{"formula": "VMgO3", "sg": "Cmcm", "case": "substitutional Co impurity at the Mg site, on 1 of 6 sublattice sites", "xc": "HISS", "calculated widest DOS gap near the Fermi level EF [eV]": 5.379, "calculated energy of the lowest unoccupied state relative to the highest occupied state [eV]": 5.379, "total spin magnetic moment of the cell [μ_B]": 9, "largest local magnetic moment (spin contribution) [μ_B]": 2.656}
{"formula": "titanium orthosilicate", "sg": "F-43m", "case": "substitutional Hf impurity at the Ti site, 12.5% Hf doping", "xc": "DD-r2SCANH", "calculated widest DOS gap near the Fermi level EF [eV]": 8.677, "calculated energy of the lowest unoccupied state relative to the highest occupied state [eV]": 8.677}